Compound  Functional  Remark  Γ_hop per path in the easiest direction at 25 °C [s⁻¹]  Γ_hop per path in the easiest direction at 100 °C [s⁻¹]  Γ_hop per path in the easiest direction at 250 °C [s⁻¹]
a single W adatom on Pt(111) under 3% of biaxial compression  transition-state theory on RPBE  not checked against measurements; the prefactor is assumed, and may be tenfold off  1.3e+10  5.7e+10  3.3e+11